Calculated properties

CaAuP in P6_3/mmc by PET-OMAD-S (machine-learned potential) → compression modulus 73 GPa
LiCu2Si in Fm-3m by LDA (remark: without LO-TO splitting) → highest Γ-point phonon frequency 460 cm-1
Sn2GeSi in Pmm2 by AM05 → average volume per atom 27.9 Å^3/atom
Se2S in C2 by HSE06+D3(BJ) → computed smallest valence-to-conduction band gap at the same k-point 2.319 eV